First-principles data

Mo(110), with half a layer of O in threefold hollows (2×1) versus amorphous Si3N4 with 4.3 NH2 and 4.3 NH per nm², initial uptake of MoF6 with no inhibitor, 10 Pa precursor partial pressure by transition-state theory on rev-vdW-DF2//r2SCAN+rVV10 (no better than guessing on published processes) (remark: this method missed its lab check on sticking probabilities; first steps on ideal surfaces, not a film's selectivity; one patch of a glass that a learned potential made; the limits are for a further step that takes 1 s or no time; the slab has a lower form; this approach missed its lab check on selectivity; uptake on O-covered Mo may be too high) → lower limit of log10 of the uptake rate on O-covered Mo over that on Si3N4 (400 °C) 0.2, lower limit of log10 of the uptake rate on O-covered Mo over that on Si3N4 (550 °C) -1.7, upper limit of log10 of the uptake rate on O-covered Mo over that on Si3N4 (400 °C) 2.9, upper limit of log10 of the uptake rate on O-covered Mo over that on Si3N4 (550 °C) 3.3